Simulation summary

LDA run on monoclinic N4 Nb1 O4 Ta3 in No. 8 (remark: doubtful) finished: electron effective mass = 0.85 m0
HISS run on tetragonal Au1 Pd1 Si2 Sr1 in No. 119, (100) surface plane, 8.7 Å film finished: E_vac − EF = 4.01 eV